Calculated properties

| Crystal | Space group | Case | Theory | Remark | Quadrupole coupling eQVzz/h of ²⁷Al [MHz] | Net spin on the atom (in its Voronoi cell) [electrons] |
|---|---|---|---|---|---|---|
| α-Al2O3 | R-3c | Ge on Al's site next to a vacancy of Al, charge 0, spin 1, about C1 symmetry, nucleus: Al with 6 O at 1.82 to 2.00 Å, 1.93 Å from the atom with the most spin | r²SCAN on HSE06 geometries | the ground state is unsure | 3.27 | -0.006 |
| AlN | - | Al antisite on the N site (AlN), charge -1, spin 1/2, about Cs symmetry, nucleus: Al with 4 Al at 2.25 to 2.27 Å, part of the defect and with the most spin | DD-PBE0 on HSE06 geometries | - | 24.3 | 0.381 |